Calculated properties

| Formula | Case | Theory | Remark | Result |
|---|---|---|---|---|
| O-site N dopant in low-density a-InGaZnO$_{4}$ (5.24 g/cc) | in place of an O atom that had two Ga neighbors at 1.84 and 1.84 Å and one Zn neighbor at 2.04 Å | DD-PBE0 | a learned potential made the glass; not checked against measurements, and a related check on crystals missed; a single hole may be bound too weakly; one site in one model | effective correlation energy U 0.75 eV |
| Si substituting for C close to the interface of SiO$_{2}$ with the polar 4H-SiC surfaces | z = 0.4 Å on the 4H-SiC side of interface 2 (C-face (000$\bar{1}$) 4H-SiC against SiO$_{2}$), bonded to 4 Si atoms | HSE06 | one site in one model; this method missed its lab check | effective electron correlation energy, U_eff, of the defect in charge state 0 4.33 eV |